crystal & system & functional & remark & BE(Co 2p3/2) relative to the Fermi edge with single-line experimental calibration [eV] \\
\hline
bare Co(0001) & surface Co atom (bonded to 9 Co, and to S of the adsorbate; 0.1 Å above the adsorbate-free surface's top heavy atom; one of 2 alike) beside intact adsorbed BuSH, coverage 1.19 per nm² & r2SCAN ΔSCF on r2SCAN+rVV10 geometries & its lab check passed, but had no case like this; its calibration, in a metal, may not carry over; at best metastable, as a reacted form is lower; about the mean of a spin-split line & 778.32 \\